First-principles data

When Nb3Al2Mo4 [P-3m1] (-1.5% uniaxial strain along [1-100]) is calculated with PBEsol, the electronic density of states near the Fermi level (within about 0.2 eV) is 0.651 states/eV per atom, the strain energy is 2.140 meV/atom and the σ (uniaxial, tension positive) is -2.881 GPa.

We ran MS2 on WSi [P2<sub>1</sub>3] (with the lattice vectors of CrSi) and found that its electronic density of states near the Fermi level (within about 0.2 eV) is 0.463 states/eV per atom.